Formula; Case; Method; Remark; Result
Ge(111) with a single hydrogen atom chemisorbed on each first-layer germanium atom; etch step (*Ge)GeH(OH)2 + HF(g) → *GeH + GeHF(OH)2(g) (HF breaking the last Ge-Ge back bond), periodic slab with a lateral area of 1.25 nm²; HSE06-D3(BJ)//r2SCAN+rVV10; r2SCAN+rVV10 missed its lab check on barriers; "ΔE‡ relative to the adsorbed reactants 2.03 eV; E_TS (relative to separated reactants) 1.53 eV; E_a,rev (from adsorbed products) 1.68 eV"
(11-20) face of AlN, otherwise bare; "reaction N2H4(g) + H* → N2H3* + H2(g) (exchange with a surface group; the molecule's H atom bonds to the surface group's H atom, and the rest of the molecule stays on the surface) at a surface Al atom, periodic cell with a 1.07 nm² cross section"; rev-vdW-DF2//r2SCAN+rVV10; "not checked against measurements; the barrier may be largely the molecule's release from another site"; "barrier height ΔE‡ referenced to the adsorbed reactant state 1.35 eV; energy of the transition state with respect to the infinitely separated reactants -1.00 eV; barrier for the reverse step from an intermediate 0.68 eV"